First-principles data

| Crystal | Symmetry | Method | Result |
|---|---|---|---|
| C4H12ORe | C2/c, No. 15 | r2SCAN+rVV10 shifted to the HSE06 gap | static refractive index n(0) 1.77; ion-clamped dielectric constant 3.14; index of refraction at 589 nm 1.81; double refraction at long wavelengths 0.045; Δn(589 nm) 0.044; V_d 30 |
| Cr2Mn4Zn3N3 | C2/c, No. 15 | r²SCAN | number of electrons in occupied 3d states per Cr atom 4.9; chromium 3d band centre (filled states only, Fermi level at zero) -2.52 eV; number of electrons in occupied 3d states per Mn atom 5.5; manganese 3d band centre (filled states only, Fermi level at zero) -3.07 eV; number of electrons in occupied 3d states per Zn atom 10; zinc 3d band centre (filled states only, Fermi level at zero) -7.41 eV |
| MnAu14Zn | Amm2, No. 38 | r²SCAN | Au–Zn nearest-neighbor distance 2.78 Å; Mn–Au nearest-neighbor distance 2.79 Å; d_NN(Au–Au) 2.85 Å |
| Y2ZrRhPt2Zn3 | Amm2, No. 38 | r²SCAN | maximum ρλ over the transport axes 27.6 ×10⁻¹⁶ Ω m² |
| V2Pd3Pt4 | C2/m, No. 12 | r²SCAN | maximum spin moment within an atomic sphere 1.35 μB |
| Ni5Te | P-62m | r²SCAN | number of electrons in occupied 3d states per Ni atom 8.9; nickel 3d band centre (filled states only, Fermi level at zero) -1.93 eV; number of electrons in occupied 5s states per Te atom 1.7; tellurium 5s band centre (filled states only, Fermi level at zero) -13.80 eV; number of electrons in occupied 5p states per Te atom 4.1; tellurium 5p band centre (filled states only, Fermi level at zero) -6.48 eV |
| MgSe2O7 | P-1 | r²SCAN | formation enthalpy -1.14 eV atom⁻¹ |
| MgNiSb | Pnma, No. 62 | r²SCAN | abs. cross section per particle volume (small sphere in water, 400–700 nm) 14 μm²/μm³; abs. cross section per particle volume (small sphere in water, 700–1350 nm) 9.4 μm²/μm³ |
| Tl2CuZnF6 | I4/mmm, No. 139 | r2SCAN+U | volume per atom 14.2 Å^3/atom |
| CaCoRhGe2 | I-4m2, No. 119 | HSE06 | calculated band gap E_g 0.00 eV |
| Fe3RhPt2 | P4/mmm, No. 123 | r²SCAN | total magnetic moment per atom 0.00 μB per atom |
| GdP5 | P21/m, No. 11 | r²SCAN | conduction-band effective mass at 16° from [101] 0.35 m_e; conduction-band effective mass at 11° from [10−1] 0.52 m_e; electron effective mass along b 1.1 m_e |
| Cr2MnSi | Immm, No. 71 | r²SCAN | d_NN(Cr–Cr) 2.41 Å; Mn–Si nearest-neighbor distance 2.41 Å |
| Ca2MgZnBi4 | I-4m2, No. 119 | r2SCAN+rVV10 | D(E_F) 0.19 per eV per atom |
| NiCu2Sn4 | C2/m, No. 12 | r²SCAN | width of the photon-energy range with hyperbolic dispersion 0.00 eV; interband ε_2 averaged over 800–2500 nm 50 |
| Al2CrS4 | I-4, No. 82 | r²SCAN | number of electrons in occupied 3p states per Al atom 1.6; number of electrons in occupied 3d states per Cr atom 4.7; VBM-referenced center of mass of the occupied Cr 3d partial DOS -1.27 eV; number of electrons in occupied 3p states per S atom 4.8; VBM-referenced center of mass of the occupied S 3p partial DOS -3.10 eV |